First-principles data

SCAN run on Y2PtAg (P4/mmm) finished: volume = 22.0 Å³ per atom
DFT (r2SCAN) run on Sc4GaC2Sb (P-6m2) finished: density of states within about 0.2 eV of the Fermi level = 0.264 states/eV per atom
hybrid DFT (HSE06) run on Ca2CoO3 (P-3m1), lattice fixed to that of Ca2MnO3 (remark: doubtful) finished: calculated band gap = 4.08 eV
DFT (LDA) run on ordered Mg0.75Zn0.25O (Pmmm), biaxially strained by +2.4% in the (001) plane finished: calculated band gap = 2.81 eV
r²SCAN+D3(BJ) run on Te4As3PI4 (P3m1), +0.8% [1-100] uniaxial strain finished: lattice constant a = 8.077 Å, lattice constant c = 6.724 Å, density = 5.596 g/cm³, mean distance to the nearest neighbour = 2.803 Å, shortest distance from P to its first shell of neighbours = 2.641 Å, longest distance from P to its first shell of neighbours = 2.648 Å
Stillinger-Weber (force field) run on CdHgZn2Se4 (Cm), -2% [100] uniaxial strain finished: volume = 25.0 Å³ per atom
DFT (r2SCAN) run on Zr2Ti2BiSb (I4mm) finished: formation energy = -0.55 eV per atom
DFT (r2SCAN) run on ScZrPd4Ga2 (P-6m2) finished: phonon-limited resistivity at 300 K = 32.6 μΩ cm
r²SCAN+D3(BJ) run on AgCu2AsTe4 (I-42m), biaxially strained by +1.6% in the (001) plane finished: volume = 27.7 Å³ per atom
GLLB-SC run on Cd3ZnS3Se (R3m) finished: hole mass (harmonic mean over directions) = 0.363 m_e
DFT-PBEsol run on strontium aluminate (SrAl2O4) (C2), biaxially strained by +0.75% in the (010) plane (remark: without LO-TO splitting) finished: highest zone-center phonon = 892 cm⁻¹
CHGNet 0.3.0 (machine-learned potential) run on Ti3Co (Immm), +3% shear, axes [100] and [001] (remark: without LO-TO splitting) finished: highest zone-center phonon = 216 cm⁻¹
hybrid DFT (HSE06) run on Ba2Zn2SiSn (P-6m2) finished: density of states within about 0.2 eV of the Fermi level = 0.187 states/eV per atom, shear modulus (Hill average) = 28.70 GPa, Young's modulus (Hill average) = 69.97 GPa, elastic constant C11 = 89.27 GPa, elastic constant C12 = 22.04 GPa, elastic constant C13 = 24.82 GPa
hybrid DFT (HSE06) run on InGa4P2As3 (R3m), +2.4% biaxial strain in the (0001) plane finished: lowest optical phonon at the zone centre (negative if imaginary) = 44.83 cm⁻¹
DFT (r2SCAN) run on CoRu7 (Fm-3m) (remark: without LO-TO splitting) finished: highest zone-center phonon = 208 cm⁻¹
DFT-PBEsol run on Sc2InN3 (Pmmm) finished: lattice constant a = 3.209 Å, lattice constant b = 4.555 Å, lattice constant c = 9.589 Å, density = 5.846 g/cm³, mean distance to the nearest neighbour = 2.251 Å